Simulation summary

1. α-cristobalite SiO2(101) with 4.9 single silanols per nm², O atom (in C3H9O3Si; bonded to O and Si; accepting an H bond from O) of the adsorbed product of the step O-SiMe3* + O3 → O-SiMe2(OOOMe)* (earlier: SiMe3(NMe2) binds at O-H and loses NMe2 as HNMe2), coverage 0.61 per nm²: r²SCAN ΔSCF on r²SCAN+rVV10 geometries (remark: its lab check passed, but had no case like this; the product may have lower forms) initial-state O 1s chemical shift referenced to the substrate signal 1.61 eV
2. wurtzite gallium mononitride, H interstitial next to Ge substituting for Ga, energetically preferred configuration in each charge state: HSE06 (remark: the pair may not be bound; not checked against measurements) relaxation volume (charge state +2, electron reservoir at the VBM) 6.9 Å3, trace of the relaxation volume tensor for q = +2, E_F at the CBM 19.1 Å3, dE_f/dε_∥ ((001) biaxial strain, tension positive, charge state +2, E_F = E_VBM) -140 meV/%, strain derivative of the defect formation energy for uniaxial stress along [100] (tensile strain positive), charge state +2, E_F at the VBM, minimum over defect orientations -48 meV/%, upper limit over orientations of the formation energy vs. tensile strain slope, uniaxial stress along [100], charge +2, Fermi energy at the valence band edge -46 meV/%
3. 4H-carborundum, P substituting for Si next to F substituting for C, 4H, q = +2, sites: C (4 Si at 1.89 Å) and Si (4 C at 1.89–1.90 Å): r2SCAN 2-atom average of the Si net atomic charge (Bader) at 2.4 Å from the defect center 2.79 e, atoms-in-molecules (AIM) charge of one carbon atom 2.4 Å from the defect's center -2.42 e, atoms-in-molecules (AIM) charge of one silicon atom 2.6 Å from the defect's center 2.55 e, atoms-in-molecules (AIM) charge of one carbon atom 2.6 Å from the defect's center -2.47 e, atoms-in-molecules (AIM) charge of one carbon atom 2.7 Å from the defect's center -2.47 e, 2-atom average of the C net atomic charge (Bader) at 3.0 Å from the defect center -2.74 e
4. slab model of the monoclinic ZrO2 (011) surface (P21/c, free-standing, 8 cation layers), 1×2 in-plane supercell, unpassivated: one-shot HSE06 on r²SCAN+rVV10 orbitals and geometries (remark: not checked against measurements; the k-mesh can miss a band edge) χ (bulk CBM, two-surface average) 1.71 eV
5. gas-phase dissociative ionization e⁻ + Co(MeCp)(CO)2 → Co(CO)2 + MeCp⁺ + 2 e⁻: B2GP-PLYP-D3(BJ)//ωB97X-D3(BJ) (remark: not checked against measurements; spin-contaminated; a ground state's spin is unsure) E_th (thermochemical, 0 K) 11.74 eV
6. GaAs (F-43m) at 6.25% S occupancy of the As site (1.4×10²¹ S atoms per cm³), periodic dopants in charge state q = 0, undoped lattice parameters from r2SCAN, w/o SOC: HSE06 on r²SCAN geometries (remark: not checked against measurements) valence-band shift ΔE_v relative to the undoped crystal, aligned at the host cores -0.139 eV, spectral weight retained by the valence band edge 95 %, S share of the VB edge 2.5 %, CBM energy of the doped crystal relative to the pristine CBM, after alignment at the host cores -0.269 eV, conduction-band-edge spectral weight after doping 93 %, S character at the bottom of the conduction band 4.4 %
7. HfCl4/AlN(10-10)-(OH,H) with one OH on every top Al and one H on every top N, molecular adsorption, coverage 1.08 nm⁻²: r²SCAN+rVV10 (remark: the surface is metastable, as it has a lower form) shortest Hf(adsorbate)-O(surface) bond length 2.23 Å, shortest H-bond distance r(H···Cl), surface N-H donor 2.53 Å, largest Hf-Cl bond length change upon adsorption 0.191 Å
8. a-InGaZnO (In:Ga:Zn = 5:1:3), O atom (bonded to 2 In and 1 Zn; to 2 In, 1 Ga and 1 Zn without the defect; 2.33 Å from the defect) at an O vacancy (charge +2; the missing O was bonded to 2 In and 1 Zn; nearest metals Zn at 2.0 Å, In at 2.4 Å, In at 2.5 Å, In at 3.4 Å and In at 3.5 Å): r2SCAN (remark: not checked against measurements; a learned potential made the glass; without the cell's charged background, about 0.2 eV higher per unit of positive charge; with the core hole its sign may differ) initial-state ΔBE(O 1s) vs. the O mean in the defect-free film -0.01 eV, initial-state O 1s core-level shift (CLS) from the same atom's binding energy in the pristine structure -0.18 eV
9. Ti-doped wurtzite GaN with Ti on 18.8% of cation sites and charge-compensating vacancies on 6.25% of cation sites, fully relaxed, single Ga36Ti9N48 SQS: HSE06 (remark: not checked against measurements) thickness-mode electromechanical coupling coefficient kt² 3.1 %
10. gas-phase dissociative electron attachment e⁻ + nPrOH → C2H5 + CH2OH⁻, parent molecule: 1-propanol: ωB97M-V//ωB97X-D3(BJ) (remark: not checked against measurements) E_th (thermochemical, 0 K) 3.83 eV
11. reaction acac* → CH3C(CH)O* + CH3CO* on Ni/Si-terminated NiSi(111), acac: acetylacetonate: optB88-vdW//rev-vdW-DF2 (remark: the same calculation in rev-vdW-DF2 missed its lab check; the barrier may be too low, as DFT didn't follow the whole path) activation energy from the adsorbed reactant 0.69 eV
12. slab of Si(001) with an otherwise unterminated 2×1 surface, band of the Ge-H stretch of GeH bonded to three Si (2 modes per cell) at the reacting site before the step H* + H* → H2(g) (at neighbouring atoms of two dimers in one row (Ge-H and Ge-H)), in-plane cell area of 2.4 nm²: PBEsol average bond length for the stretching mode 1.547 Å
13. gaseous MoH2F2⁺, doublet, rearranged, cation of: difluorodihydridomolybdenum: B2GP-PLYP-D3(BJ)//ωB97X-D3(BJ) electronic energy of the quartet relative to the doublet 0.13 eV
14. indium-doped Ga0.75Sc0.25N, hexagonal BN-like polymorph with planarity enforced, 4.17% cation-site doping, fully relaxed, single Ga34Sc12In2N48 SQS: r²SCAN+rVV10 (remark: not checked against measurements) total energy difference with respect to the wurtzite phase 266.1 meV per formula unit
15. the reaction CH2CHC(O)CHCCC* + O* → CH2CC(O)CHCCC* + OH* on Ir(211): optB88-vdW//rev-vdW-DF2 (remark: the same calculation in rev-vdW-DF2 missed its lab check; the barrier may be far too high, as the path may not begin at the reactant's lowest pose) reaction barrier referenced to the separately adsorbed reactants 2.29 eV
16. C on B's site beside P on N's site in free-standing monolayer h-BN: rev-vdW-DF2 (remark: the conduction band edge is a weakly bound state; such values missed their lab check) transition level ε(0/1+) measured down from the CBM 2.58 eV, transition level ε(1-/0) measured down from the CBM -0.07 eV